Computed values

| Compound | Symmetry | Method | Elastic constant C44 [GPa] | Poisson's ratio (Hill average) | Longitudinal speed of sound in a polycrystal [km/s] | Transverse speed of sound in a polycrystal [km/s] | Elastic Debye temperature [K] |
|---|---|---|---|---|---|---|---|
| YNiAl$_{4}$Ga$_{2}$ | R$\bar{3}$m | PET-OMat-S (machine-learned potential) | 34.50 | 0.318 | 5.182 | 2.676 | 335.1 |
| NaLaZr$_{2}$O$_{6}$ | P4/mmm | MACE-MPA-0 (machine-learned potential) | 46.95 | 0.317 | 7.130 | 3.690 | 505.8 |
| NiWP$_{2}$ | P6$_{3}$/mmc | PET-OMat-S (machine-learned potential) | 121.7 | 0.251 | 5.613 | 3.238 | 447.8 |
| Fe4IrPd3 | P4/mmm | PET-OMat-S (machine-learned potential) | 102.5 | 0.267 | 4.712 | 2.657 | 368.4 |